{"compound": "hydroxylated α-Al2O3(0001), with 15.3 bridging OH per nm²", "system": "band of the Al-O stretch of OH bonded to two Al and Hf (mixed with the C-C stretch of CH3 bonded to C; one mode per cell) at the reacting site after the step O-H* + Hf(MeCp)2Me(OMe) → O-Hf(MeCp)2(OMe)* + CH4, 1.4 nm² cell", "method": "DFT-PBEsol", "remark": "such values missed their lab check in r2SCAN+rVV10; the product may have lower forms", "harmonic wavenumber [cm-1]": 624}
{"compound": "gallium arsenide", "system": "nearest-neighbor Ga(As)–Si(As) pair, q = +1, S = 1, approx. Cs point group", "method": "DD-PBE0 on HSE06 geometries", "remark": "the ground state is unsure", "net spin on all the As atoms [electrons]": 0.80, "net spin on all the Ga atoms [electrons]": 1.19, "net spin on all the Si atoms [electrons]": 0.01}
{"compound": "C1 N1 Ti2", "space_group": "No. 141", "system": "vacancy-mediated zinc diffusion, ordered compound, not a random alloy, X_Ti–V_Ti pair (X = migrating atom)", "method": "optB86b-vdW on r2SCAN geometries", "remark": "not checked against measurements", "solute-vacancy binding energy (positive if they attract) [eV]": -0.07}
{"compound": "Nb atom occupying an Ni site in amorphous Ni50Ta50", "system": "arithmetic mean over sites", "method": "DFT-r2SCAN", "remark": "not checked against measurements; a learned potential made the glass; only 2 sites gave a value; sites were chosen for an easy hop of the host's atom", "binding energy to a neighbouring Ni vacancy (positive if they attract) [eV]": 0.30}
{"compound": "aluminum nitride", "system": "vanadium incorporated on the aluminum sublattice, charge 0, spin 1, about C3v symmetry, nucleus: Al with 4 N at 1.88 to 1.90 Å, 3.05 Å from the atom with the most spin, mean of 3 alike", "method": "r2SCAN on HSE06 geometries", "quadrupole coupling eQVzz/h of ²⁷Al [MHz]": 1.72, "net spin on the atom (in its Voronoi cell) [electrons]": 0.005}
{"compound": "oxidative addition Pt(CH3)2(g) + HF(g) → PtH(CH3)2F(g)", "method": "ωB97M-V//ωB97X-D3(BJ)", "remark": "this method missed its lab check on activation energies", "activation enthalpy at 298 K (from separated reactants, singlet path) [kJ/mol]": 51.5}
{"compound": "carbon", "space_group": "No. 227", "system": "nearest-neighbor Mg(C)–V(C) pair, total spin moment of 0 μB in the 0 charge state and 1 μB in the -1 charge state, with a metastable structure in the -1 charge state", "method": "DFT-HSE06", "remark": "may be a broken-symmetry spin state; such energies were too low in their lab check", "vertical emission energy if radiative (electron capture at charge 0) [eV]": 2.78, "vertical photoionization energy (electron release from charge -1) [eV]": 3.06, "vertical emission energy if radiative (hole capture at charge -1) [eV]": 2.23, "vertical photoionization energy (hole release from charge 0) [eV]": 2.51}
{"compound": "a-Si3N4 with 4.3 F/nm² and 4.3 NH/nm²", "system": "C atom (bonded to 3 H and C) of intact adsorbed EtOH, θ = 0.86 nm⁻²", "method": "PBEsol ΔSCF on r2SCAN+rVV10 geometries", "remark": "not checked against measurements; one small patch, and a learned potential made the glass; the surface is metastable, as it has a lower form", "core-level C 1s binding-energy shift (relative to C bonded to 3 H and C in gaseous EtOH) [eV]": -0.05}
{"compound": "gaseous InH2(NiPr2)", "system": "name: (diisopropylamido)dihydridoindium", "method": "binary-encounter-Bethe (BEB) theory on G0W0 levels//ωB97X-D3(BJ)", "remark": "not checked against measurements", "electron energy at the peak of the ionization cross section [eV]": 73}
{"compound": "amorphous In-Ga oxide (In:Ga = 1:2)", "system": "O atom (of a hydroxyl; neighbours Ga at 1.92 Å (which has 4 O), In at 2.13 Å (6 O); H at 0.976 Å; 0.98 Å from the defect) at interstitial H (charge +1; as a hydroxyl; nearest metals Ga at 2.5 Å, In at 2.6 Å, Ga at 2.7 Å, Ga at 2.8 Å and In at 3.2 Å), 1 eV broadening, energy scale calibrated to ZnO's measured peak", "method": "LAK with a full core hole on r2SCAN geometries", "remark": "not checked against measurements; a learned potential made the glass", "peak cross-section of the O K-edge absorption (1st of 2 peaks) [Mb]": 1.41, "peak cross-section of the O K-edge absorption (2nd of 2 peaks) [Mb]": 0.46}
{"compound": "amorphous ternary oxide containing indium and gallium in a mole ratio of 1 to 1", "system": "O atom (bonded to 1 In and 2 Ga at 1.86 to 2.20 Å), melt-quench model no. 6, without defects", "method": "DFT-r2SCAN", "remark": "such values missed their lab check; a learned potential made the glass", "quadrupole coupling C_Q of ¹⁷O [MHz]": 4.49, "field-gradient asymmetry η": 0.47}
{"compound": "Mn diffusion along the Cu(111)/N-terminated WC-type TaN(0001) coincidence interface", "system": "4:3 lattice match, 30° rotation, strains of -0.6% and -0.6% in TaN", "method": "DFT-r2SCAN", "remark": "this method missed its lab check; an idealized interface", "activation energy including any defect formation (along [-101]) [eV]": 1.09, "activation energy including any defect formation (along [1-21]) [eV]": 1.09, "activation energy in the easiest direction minus the bulk's [eV]": -0.79, "activation energy in the easiest direction minus the bulk's, plus the segregation energy [eV]": -1.72}